MoO2Br2 adsorbed on Mo(321) precovered with 5.4 Al per nm², 1.11 nm² cell by rev-vdW-DF2 (remark: it may split as it lands) => shortest bond from adsorbate Mo to surface Mo 2.59 Å, shortest bond from adsorbate Mo to surface Al 2.77 Å, shortest bond from adsorbate Br to surface Mo 2.65 Å, shortest bond from adsorbate O to surface Al 1.83 Å, shortest bond from adsorbate O to surface Mo 2.40 Å, longest Mo-Br bond length within the adsorbate 2.65 Å
initially bare rutile-phase GeO₂(110) with O replaced by Br (2 Br per O) at an areal density of 2.8 O nm⁻², periodic surface cell, 1.07 nm² in area by r2SCAN+rVV10 (remark: sensitive to the slab's thickness) => number of broken back bonds in the cell 0
a-InGaO (In:Ga = 1:2), O atom (neighbours Ga at 1.93 Å (which has 5 O), Ga at 2.04 Å (5 O), In at 2.28 Å (6 O), In at 2.32 Å (6 O)), non-defective cell, melt-quench realization 4, spectrum broadened by 1 eV, photon energies calibrated using the experimental ZnO peak by r2SCAN with half a core hole (remark: not checked against measurements; a learned potential made the glass) => peak cross-section of the O K-edge absorption (1st of 3 peaks) 1.18 Mb, peak cross-section of the O K-edge absorption (2nd of 3 peaks) 1.01 Mb, peak cross-section of the O K-edge absorption (3rd of 3 peaks) 0.43 Mb
alpha-aluminium oxide [R3̄c, rhombohedral], point defect Taᵢ, total magnetic moment 2 μB for q = +1 and 1 μB for q = 0 by r2SCAN (remark: such values missed their lab check) => relaxation energy (charge +1, from the geometry of charge 0) 1.68 eV, Huang Rhys factor (charge +1, from the geometry of charge 0) 45, effective phonon energy (charge +1, along the +1/0 configuration coordinate) 31 meV, relaxation energy (charge 0, from the geometry of charge +1) 1.33 eV, Huang Rhys factor (charge 0, from the geometry of charge +1) 32, effective phonon energy (charge 0, along the +1/0 configuration coordinate) 33 meV